Computed values

compound & case & method & remark & equilibrium trap charge state with the Fermi level at Ev of GaAs [e] & favored charge state under n-type-limit conditions, EF = EC of GaAs [e] \\
\hline
Ga vacancy near the Al2O3/Ga-terminated GaAs(001) interface & 3.2 Å into the GaAs from interface 1, the upper cation-terminated (001) face of GaAs against Al2O3, site bonded to 4 As & TASK & one site in one model; shallow levels aren't counted; includes a wider rearrangement of the stack; the defect moves or rebonds away from this site & 3 & -3 \\
a P vacancy near the interface of pseudomorphic In0.5Ga0.5P on GaAs(001) & 3.5 Å into the In0.5Ga0.5P from interface 1, at a site bonded to 2 Ga + 2 In & TASK & one site in one model; shallow levels aren't counted; includes a wider rearrangement of the stack & 1 & -3 \\